BaCa3 [P63/mmc]; r2SCAN; density: 2.20 g/cm³; cohesive energy: 2.04 eV/atom
monoclinic NiYbC2 [Cc, no. 9], NM calculation; r2SCAN; density: 8.79 g/cm³; cohesive energy: 5.83 eV/atom; states at Fermi level: 0.551 per eV per atom
tetragonal NiNb4P [I422, no. 97]; r2SCAN; density: 8.18 g/cm³; cohesive energy: 6.23 eV/atom; states at Fermi level: 0.61 per eV per atom
monoclinic CoO3H3 [P2_1, no. 4]; r2SCAN+U+rVV10; density: 3.83 g/cm³; energy above competing phases: 1 meV/atom [measured: CoO3H3 (phase not stated): density 4.46 g/cm³]
NiAsP [P213]; r2SCAN; density: 6.24 g/cm³; energy above competing phases: 32 meV/atom; cohesive energy: 3.96 eV/atom; states at Fermi level: 0.14 per eV per atom
SrBiMn2O6 [P21/m]; r2SCAN+U; density: 7.24 g/cm³; energy above competing phases: 14 meV/atom; states at Fermi level: 0.13 per eV per atom
triclinic MgS2O7 [P-1, no. 2]; r2SCAN; density: 2.50 g/cm³; energy above competing phases: 8 meV/atom; cohesive energy: 4.53 eV/atom
rhombohedral NiLa2LiO6 [R-3, no. 148]; r2SCAN+U; density: 6.57 g/cm³; energy above competing phases: 61 meV/atom; states at Fermi level: 0.47 per eV per atom